Computed values

| Formula | Symmetry | System | Functional | Remark | Result | experiment |
|---|---|---|---|---|---|---|
| monoclinic SnGe₂Te₃ | Cm | - | HSE06@PBE | - | theoretical band gap 0.7 eV | - |
| AlB5N6 | P-62m | at 1 GPa | PET-OMat-S+D3(BJ) (machine-learned potential) | - | V/N 9 Å^3/atom | - |
| Ga5AlAs6 | Cm | - | PET-OMat-S (machine-learned potential) | - | enthalpy of formation -0.4 eV atom⁻¹ | - |
| monoclinic Mg₃Al₃InSc₂O₁₂ | Cm | +1.5% equibiaxial strain in (001), other strain components zero | DFT-PBEsol | doubtful | directionally averaged hole effective mass (harmonic mean) 2.366 m_e | - |
| orthorhombic ZnCdSe₂ | Pmc2₁ | - | PET-MAD-S 1.6 (machine-learned potential) | - | Hill shear modulus 21.02 GPa; Hill-averaged Young's modulus 55.81 GPa; ν_VRH 0.327; aggregate compressional wave velocity V_P 3.883 km s⁻¹; transverse sound velocity v_t of the polycrystalline aggregate 1.967 km s⁻¹; θ_D from elastic constants 222.6 K | - |
| rhombohedral FeY₂NaO₆ | R3̄ | +1.5% strain applied along the [0001] axis | DFT-PBEsol | - | V/N 12 Å^3/atom | - |
| zinc blende ZnS | F-43m | +2% biaxial strain in the (001) plane | PBE0@PBE | - | theoretical direct gap E_g,dir 4.099 eV | unstrained ZnS (cubic, F-43m): band gap 3.8 eV (single crystal) |
| cubic rubidium hexafluorosilicate | - | -0.5% strain applied along the [001] axis | DFT-PBE | doubtful | directionally averaged hole effective mass (harmonic mean) 8.117 m_e | - |